Crystal & Case & Method & Remark & E_TS − E(DB⁰) − E(HF, gas) [eV] \\
\hline
a Si dangling bond (backed by three Si) near the interface of Al2O3 on Si(001) & 0.5 Å into the Si from interface 2, the lower (001) face of Si against Al2O3, total charge 0, reaction: Si• + HF → Si-F + H & HISS & one path at one site in one model; the released atom ends up bonded, not free; an end point may not be fully relaxed; more than one step, with one saddle converged; not checked against measurements & 0.35 \\
Si dangling bond with mixed back-bonding (two O, one Si) near SiO2-covered Si(001), model 2 & 0.9 Å into the amorphous SiO2 from interface 1, total charge 0, reaction: Si• + HF → Si-F + H & HSE06 & one path at one site in one model; a route with other bond changes is lower; the released atom ends up bonded, not free; an end point may not be fully relaxed; more than one step, with one saddle converged; not checked against measurements & 0.85 \\